Calculated properties

Compound	Space group	System	Functional	Remark	Result
amorphous-phase Ga₂O₃	-	Ga atom (with a share of the trapped electrons; neighbours O at 1.87, 1.87 and 1.92 Å; nearest metal Ga at 2.33 Å; 2.49 Å from the defect) at interstitial H (charge -1; as a hydroxyl; nearest metals Ga at 2.5 Å, Ga at 2.5 Å, Ga at 2.8 Å, Ga at 2.9 Å and Ga at 3.1 Å)	HSE06 ΔSCF on r2SCAN geometries	not checked against measurements; a learned potential made the glass; metals trap two of the electrons; without the cell's charged background, about 0.2 eV higher per unit of positive charge	core-level Ga 2p binding-energy shift (relative to its element's mean in the defect-free film) -0.66 eV
amorphous indium gallium zinc oxide with an atomic ratio of In:Ga:Zn = 2:1:3	-	O atom (bonded to 2 In and 2 Zn; 2.82 Å from the defect) at an O vacancy holding two H (charge +2; as one H on metal and a hydroxyl; the missing O was bonded to 4 In; nearest metals In at 2.2 Å, In at 2.2 Å, In at 2.5 Å, Zn at 3.0 Å and In at 3.1 Å)	r2SCAN	such values missed their lab check; a learned potential made the glass; includes a lasting rearrangement of the glass	quadrupole coupling C_Q of ¹⁷O 2.72 MHz; field-gradient asymmetry η 0.45
orthorhombic titanium monosilicide	Pnma	Inᵢ	RPBE on r2SCAN geometries	not checked against measurements; it pushes an atom of Si off its site	solution energy (against bulk In) 5.68 eV
h-boron nitride	P6₃/mmc	(O_N + V_B) complex, at the measured lattice, charge -1, spin 1/2, about C2v symmetry, nucleus: B with 3 N at 1.40 to 1.49 Å, 1.4 Å from the atom with the most spin, mean of 2 alike	HSE06	in a test radical the isotropic part was over 25% off the all-electron value	principal ¹¹B hyperfine value (smallest in size) 2.71 MHz; principal ¹¹B hyperfine value (middle in size) 5.25 MHz; principal ¹¹B hyperfine value (largest in size) 19.7 MHz; core-polarization part of the isotropic ¹¹B hyperfine coupling 0.05 MHz
amorphous indium gallium zinc oxide with an atomic ratio of In:Ga:Zn = 1:1:2	-	In atom (neighbours O at 2.06, 2.09, 2.11, 2.17 and 2.19 Å; nearest metal Ga at 3.17 Å; 4.07 Å from the defect) at an O vacancy with one H 4.0 Å away (charge 0; as H on metal; the missing O was bonded to 2 In and 2 Zn; the metals nearest to the vacant site are Ga at 1.8 Å, In at 2.0 Å, Zn at 2.1 Å, Zn at 2.8 Å and Zn at 3.3 Å)	HSE06 on r2SCAN geometries	not checked against measurements; a learned potential made the glass; this method's Ga and In couplings were 30 to 70% too small in two measured radicals; the isotropic part lacks core polarization; this form is never the stable one in HSE06	isotropic ¹¹⁵In hyperfine coupling 52.1 MHz; principal ¹¹⁵In hyperfine value (smallest in size) 50.4 MHz; principal ¹¹⁵In hyperfine value (middle in size) 50.5 MHz; principal ¹¹⁵In hyperfine value (largest in size) 55.6 MHz
aqueous [V(C₂H₅O₇P₂)(OH)(H₂O)₃]⁻ ion	-	octahedral, triplet, ligand bound by 2 phosphoryl O, protonated at alcohol O and phosphoryl O; ligand, in any protonation state: 1-hydroxyethane-1,1-diphosphonate	B3LYP-D4/C-PCM with no outer waters	-	O-H bond length of the most positive H 0.971 Å; zero-point energy 487.5 kJ/mol; coordination number of V 6
hexagonal (wurtzite) ZnO(0001), hydroxylated with 5.6 bridging OH per nm²	-	reaction O-ZnCl* + H2O → O-Zn(OH)* + HCl (co-reactant's ligand exchange; following O-H* + ZnCl2 → O-ZnCl* + HCl; the grafted Zn is bonded to one O and one OH of the surface), lateral cell size 1.08 nm²	rev-vdW-DF2//r2SCAN+rVV10	not checked against measurements; the polar slab has an unscreened field; the reference surface relaxed to a lower form; the surface rearranged as it relaxed	reaction energy (from the separated reactants to the separated products, at the best site found) 0.84 eV
a single W adatom on two layers of pseudomorphic Cu on Rh(111)	-	-	transition-state theory on RPBE	not checked against measurements; the adatom is metastable, as it's lower once it enters or rearranges the surface; it's partly embedded in the top layer; functionals disagree on its spin; the added element's arrangement is assumed; the prefactor is assumed, and may be tenfold off; only a scale, as the barrier is under 3 kT	rate per path of hopping in the easiest direction (25 °C) 7.9e+11 s⁻¹; rate per path of hopping in the easiest direction (100 °C) 1.5e+12 s⁻¹; rate per path of hopping in the easiest direction (250 °C) 3.4e+12 s⁻¹; rate per path of hopping in the easiest direction (400 °C) 5.6e+12 s⁻¹